Calculated properties

* ZnSiN2 (I-42d, no. 122): HSE06+BSE n_BSE(589 nm) 2.265 [expt.: ZnSiN2 (Pna21): refractive index 2.205 (film, at 676.4 nm, along c, TE max guided mode, assumed to be n_z)]
* Al4GeHfO10 (Amm2, no. 38), P = 5 GPa: HSE06+BSE n_BSE(589 nm) 1.886
* ordered KLiS0.5Se0.5 (P4mm, no. 99): HSE06+BSE n_BSE(589 nm) 2.218
* gamma-NaAlO2: HSE06+BSE n_BSE(589 nm) 1.696 [expt.: NaAlO2 (Pna21): refractive index 1.566 (at 589 nm)]
* elpasolite K2LiAlH6, P = 3 GPa: QSGW+BSE n_BSE(589 nm) 1.837
* Ga2ZnGeO6 (R3, no. 146): HSE06+BSE n_BSE(589 nm) 2.019
* B3 BeSe: HSE06+BSE n_BSE(589 nm) 2.637
* ordered Sc0.25Al0.75N (Amm2, no. 38), +2% isotropic strain within the (010) plane: G0W0+BSE n_BSE(589 nm) 2.349